DFT results

lanthanum indium gallium oxide La2InGaO6 in R-3, rhombohedral by DFT-LDA (remark: doubtful: it includes the strain energy of another functional's geometry) => formation energy from the elements -2.83 eV per atom
Cr3Si (trichromium silicide) in Pm-3n, cubic, -3% (111) biaxial strain, out-of-plane dimension fixed by r²SCAN+rVV10 => electronic density of states near the Fermi level (within about 0.2 eV) 0.592 states/eV per atom, elastic strain energy 44.29 meV/atom, mean in-plane stress (negative in compression) -22.74 GPa
HgCu2SiSe3S in Cm, monoclinic by r2SCAN meta-GGA => mean S–neighbor distance (4 nearest neighbors) 2.336 Å, mean Se–neighbor distance (4 nearest neighbors) 2.457 Å
Pd8TeS in P-4, tetragonal, (001) biaxial strain, ε = -0.8% by r²SCAN+SOC => electronic density of states near the Fermi level (within about 0.2 eV) 0.456 states/eV per atom, elastic strain energy 0.809 meV/atom, mean in-plane stress (negative in compression) -0.975 GPa
intermetallic HfCo2Ag in P4/mmm, tetragonal by BLYP => net magnetic moment μ 0.21 μ_B/atom
AlGa2NP2 in I-4m2, tetragonal, (001) biaxial strain, ε = -1.2% by DFT (PBEsol) => elastic strain energy 2.658 meV/atom, mean in-plane stress (negative in compression) -1.965 GPa
Te2SeSO8 in Cm, monoclinic by r2SCAN meta-GGA => formation energy from the elements -0.98 eV per atom
magnesium cadmium selenide Mg2Cd3Se5 in R-3m, rhombohedral, +5.4% shear deformation between [1-100] and [11-20] by HSE06 hybrid DFT => average nearest-neighbor distance ⟨dNN⟩ 2.743 Å, shortest Se nearest-neighbour distance 2.711 Å, longest center-to-vertex distance in the Se coordination polyhedron 2.876 Å